First-principles data

## a single Ru adatom at a B step (with a triangular microfacet), with W in every third site of its edge, of Ru(0001)
RPBE results
remark: the same calculation in r2SCAN+rVV10 missed its lab check on metal adatoms; the added element's arrangement is assumed
adsorption energy at the step foot, relative to the free atom (negative = bound): -5.403 eV